First-principles data

compound	space group	case	method	result
TaWS3Se	P3m1	point defect Sb_Ta, 1 out of 4	PBE+D3(BJ)	lattice parameter a 3.279 Å; unit cell dimension c 12.33 Å; ⟨d⟩ from the doped site to its 6 NNs 2.670 Å; relative change in volume per atom 2.214 %
SnSiO4	Cmmm	(010) surface, 12.9 Å film	DFT (PBEsol)	valence band maximum below the vacuum level 7.33 eV